Q: What does r2SCAN+rVV10 give for orthorhombic Cr-Mn-Ni compound CrMn3Ni2 (#38) ((001)-plane biaxial strain: +2.4%)?
A: The atomic volume is 10.7 Å³/atom.